DFT results

formula & symmetry & system & method & result \\
\hline
Tl$_{2}$SrPbBr$_{6}$ & R3 & - & r²SCAN & minimum optical phonon frequency ω$_{min}$ at the Γ point (imaginary modes negative) 30.25 1/cm; average electronic part of the relative permittivity 3.632; n$_{avg}$ (long-wavelength limit, mean over directions) 1.906; signed birefringence (n$_{ε}$ − n$_{ω}$) -0.040 \\
Mg3Zn2S3Se2 & R3m & at 3 GPa & PBEsol & minimum optical phonon frequency ω$_{min}$ at the Γ point (imaginary modes negative) 29.15 1/cm; average electronic part of the relative permittivity 5.259; n$_{avg}$ (long-wavelength limit, mean over directions) 2.293; signed birefringence (n$_{ε}$ − n$_{ω}$) -0.076 \\
Cu4Hg2SiGeS8 & Pm & +0.5% uniaxial strain along [100] & r²SCAN & minimum optical phonon frequency ω$_{min}$ at the Γ point (imaginary modes negative) 33.16 1/cm \\
SAt & P$\bar{1}$ & constrained to the SeAt lattice & r2SCAN+D3(BJ) & minimum optical phonon frequency ω$_{min}$ at the Γ point (imaginary modes negative) -57.15 1/cm \\